Calculations on HfZr3O8 in I-42m (biaxially strained by +2.25% in the (001) plane) with PET-MAD-S 1.6 (machine-learned potential) yield a volume of 11.7 Å³ per atom.
With PBE, we obtain for FeCoNi2B2 in Fmm2 a magnetic moment of 0.46 μB per atom.